{"compound": "PtIrF8", "space_group": "C2", "method": "DFT (PBE)", "magnetic moment [μB/atom]": 0.10}
{"compound": "TlAuI2", "space_group": "P4_2/m", "method": "HSE06 hybrid DFT", "computed band gap [eV]": 3.61}